Relaxed structures from a DFT study of Ca on Al's site next to S on N's site in AlN (P63mc)

They can include metastable forms, forms that only their symmetry keeps from distorting, and reference structures, such as a clean host or a free molecule. Many lattices were held, and may come from another functional. Learned potentials proposed many of the starting structures, and made any amorphous part.

A supercell with the defect (79 Al, 1 Ca, 79 N and 1 S atoms), relaxed in r2SCAN:
160
Lattice="-12.4285 0 0 6.2142 -5.3817 9.9579 -1.5536 13.4542 0" pbc="T T T"
Al -12.435 1.78 0.013
Al -9.308 1.776 0.006
Al -6.215 1.796 0.01
Al -3.107 1.804 0.014
Al -4.66 4.485 0.003
Al -6.202 7.166 0.009
Al -3.116 7.167 0.01
Al -7.762 9.879 0.019
Al -1.555 9.881 0.018
Al -12.425 12.56 0.01
Al -9.316 12.556 0.011
N -10.872 4.11 1.766
N -9.014 7.36 1.77
N -0.304 7.362 1.769
N -10.871 -0.905 1.903
N -7.754 -0.914 1.907
N -4.645 -0.871 1.896
N -1.581 -0.897 1.894
N -9.279 1.716 1.899
N -0.036 1.716 1.905
N -6.211 1.793 1.907
N -3.11 1.807 1.908
N -7.776 4.486 1.905
N -4.66 4.475 1.905
N -1.541 4.49 1.905
N -6.156 7.173 1.898
N -3.163 7.177 1.899
N -10.872 9.858 1.902
N -7.722 9.932 1.907
N -4.663 9.876 1.895
N -1.593 9.935 1.905
Ca -10.874 6.27 2.017
Al -10.87 0.885 2.48
Al -7.742 0.866 2.496
Al -4.654 0.911 2.494
Al -1.585 0.876 2.492
Al -9.309 3.505 2.47
Al -0.008 3.507 2.471
Al -6.218 3.585 2.492
Al -3.101 3.593 2.494
Al -7.71 6.306 2.473
Al -4.659 6.267 2.492
Al -1.608 6.31 2.473
Al -9.262 9.018 2.474
Al -6.206 8.967 2.475
Al -3.112 8.975 2.475
Al -0.056 9.02 2.474
Al -10.871 11.655 2.487
Al -7.738 11.69 2.493
Al -4.669 11.659 2.489
Al -1.572 11.697 2.485
N -9.319 -1.794 4.387
N -6.189 -1.766 4.395
N -3.116 -1.795 4.393
N -0.012 -1.761 4.385
N -7.74 0.874 4.396
N -4.655 0.907 4.395
N -1.583 0.882 4.394
N 1.557 0.889 4.387
N -9.29 3.522 4.386
N -0.028 3.523 4.387
N -6.214 3.582 4.396
N -3.103 3.589 4.396
N -7.707 6.282 4.39
N -4.659 6.267 4.389
N -1.611 6.285 4.39
N -9.283 9.031 4.391
N -6.208 8.966 4.385
N -3.11 8.974 4.388
N -0.036 9.033 4.393
S 1.554 6.274 4.485
Al -7.76 -0.911 4.974
Al -4.649 -0.875 4.994
Al -1.568 -0.899 4.976
Al 1.555 -0.902 4.977
Al -9.293 1.738 4.975
Al -0.025 1.738 4.973
Al -6.205 1.791 4.991
Al -3.114 1.799 4.992
Al -7.768 4.482 4.976
Al -4.66 4.482 4.973
Al -1.549 4.485 4.977
Al -6.169 7.177 4.985
Al -3.149 7.18 4.983
Al -7.728 9.912 4.974
Al -4.662 9.867 4.973
Al -1.586 9.921 4.978
Al 1.555 9.874 4.983
Al 1.556 4.176 5.083
Al -9.064 7.329 5.081
Al -0.255 7.332 5.083
N -6.204 -3.589 6.869
N -3.105 -3.598 6.867
N -0.005 -3.578 6.879
N 3.108 -3.59 6.883
N -7.772 -0.909 6.862
N -4.655 -0.888 6.901
N -1.55 -0.904 6.863
N 1.554 -0.902 6.875
N -6.208 1.792 6.898
N -3.11 1.796 6.898
N 0.002 1.784 6.867
N 3.108 1.785 6.869
N 1.555 4.43 6.934
N -7.778 4.491 6.873
N -4.659 4.496 6.862
N -1.539 4.492 6.873
N -9.279 7.202 6.931
N -6.206 7.177 6.884
N -3.11 7.177 6.881
N -0.04 7.206 6.933
Al -3.092 -1.806 7.449
Al -7.775 0.88 7.449
Al -6.212 3.605 7.446
Al -3.106 3.607 7.447
Al 1.554 6.277 7.437
Al -6.222 -1.799 7.451
Al -0.001 -1.788 7.475
Al 3.107 -1.792 7.471
Al -4.658 0.9 7.519
Al -1.545 0.883 7.45
Al 1.555 0.89 7.468
Al -0.019 3.565 7.501
Al 3.129 3.566 7.502
Al -7.746 6.273 7.502
Al -4.658 6.28 7.478
Al -1.572 6.274 7.502
Al -6.209 8.971 7.474
Al -3.106 8.97 7.473
Al -0.005 9 7.503
Al 3.113 8.996 7.5
N -6.249 -1.824 9.327
N -3.068 -1.827 9.325
N -1.517 0.877 9.326
N 4.627 0.878 9.325
N -6.218 3.637 9.324
N -3.099 3.636 9.325
N 1.551 6.276 9.345
N -4.659 -4.483 9.372
N -1.541 -4.494 9.366
N 1.556 -4.47 9.386
N 4.651 -4.481 9.381
N 0.005 -1.796 9.372
N 3.105 -1.792 9.37
N 1.555 0.891 9.359
N -0.007 3.58 9.386
N 3.117 3.583 9.387
N -7.766 6.288 9.383
N -4.657 6.287 9.374
N -1.55 6.285 9.382
N -4.659 0.896 9.458
Al -4.658 -1.019 9.895
Al -6.311 1.855 9.897
Al -3.007 1.855 9.898
Al -1.552 -0.9 9.953
Al 4.662 -0.898 9.952
Al -4.659 4.488 9.953
Al 1.553 4.486 9.955
Al 0.007 7.183 9.955
Al 3.097 7.176 9.954
